Ag2BiF5 (001) surface (Pnma) | r²SCAN | surface formation energy 0.32 J/m2
NaSr2Ni2Zn (P-3m1) | r2SCAN+rVV10 | atomic volume 29.0 A^3/atom
BeTi(AsO4)2 (I-4), neutral missing O atom | HSE06 | net moment change per monovacancy (ΔM_vac) 0.00 Bohr magnetons
Hf3SiO8 (P-43m) | HSE06 | theoretical smallest direct gap 6.07 eV | theoretical SOC-corrected band gap 6.03 eV
TaO2F (R32) | r²SCAN | atomic volume 16.4 A^3/atom
Rb3TaSe4 (Pmn2_1) | r2SCAN+rVV10 | formation energy from the elements -1.31 eV/atom
K5Bi4InTeS9 (R3m) | r2SCAN+rVV10 | crystal density 4.79 g/cc | cohesive energy 3.32 eV/atom
Ga2Si3O9 (P-1) | r²SCAN | bulk elastic modulus 256 GPa